Computed values

| formula | space group | case | method | remark | defect formation energy [eV] |
|---|---|---|---|---|---|
| Zn2AgZr | P4/mmm | Zn_{Zr}^×, 32-atom cell, μi = μi(pure element) | r²SCAN | - | 0.71 |
| GaIn3As3Sb | P1 | In_{Sb}^×, 32-atom cell, μi = μi(pure element) | r2SCAN+D3(BJ) | doubtful: it includes the strain energy of another functional's geometry | 1.47 |
| InSc4Y3N8 | P-4m2 | V_{N}^× (site 4 of 4), 32-atom cell, μi = μi(pure element) | LDA | doubtful: it includes the strain energy of another functional's geometry | 2.98 |
| Ir3La7 | P63mc | Ir_{La}^× (site 3 of 3), 40-atom host supercell, La-rich regime | r²SCAN | - | 2.90 |
| Ba2SrIn | P4mm | neutral Ba-on-In antisite, 32-atom cell, from the pure elements | HSE06 | doubtful: it includes the strain energy of another functional's geometry | 1.35 |
| ZnCs2Si | Cmcm | Cu_{i}^×, 32-atom cell, μi = μi(pure element) | r2SCAN+D4 | - | 1.59 |
| Sc4ZrCu | P4/mmm | neutral Sc vacancy (12-fold site), 24-atom cell, from the pure elements | r²SCAN | - | 2.18 |
| Pb5Se3Te2 | Immm | neutral Pb vacancy (site 3 of 3), 30-atom cell, from the pure elements | PBEsol | - | 1.92 |
| AuCu4 | Immm | neutral Cu vacancy (next to 4 Au and 8 Cu), 35-atom cell, Cu-rich | optB88-vdW | doubtful: it includes the strain energy of another functional's geometry | 0.48 |
| Ag3Te | Pm-3m | V_{Te}^×, 32-atom host supercell, Ag-rich regime | r2SCAN+SOC | doubtful: it includes the strain energy of another functional's geometry | 1.17 |
| ZnRh2Hf | Fm-3m | Rh_{Hf}^×, 32-atom cell, μi = μi(pure element) | PET-OMat-S (machine-learned potential) | - | 3.37 |
| FrTl2Cl3 | I4/mmm | neutral Tl-on-Fr antisite, 30-atom cell, from the pure elements | r²SCAN | - | 1.81 |
| Al9WNbTi | Cm | V_{Al}^× (next to 8 Al, 1 Nb and 3 Ti), 36-atom cell, μi = μi(pure element) | LDA | doubtful: it includes the strain energy of another functional's geometry | 2.54 |
| PdLa2Ge2 | C2/m | Pd_{La}^× (8-fold site), 30-atom cell, μi = μi(pure element) | r²SCAN | - | 1.97 |
| IrRuO4 | Cmmm | O_{i}^×, 24-atom cell, μi = μi(pure element) | HSE06 | doubtful: it includes the strain energy of another functional's geometry | 4.70 |
| Pt5Ti5Ge3Si2 | Imm2 | Pt_{Si}^×, 30-atom cell, μi = μi(pure element) | r²SCAN | - | 2.60 |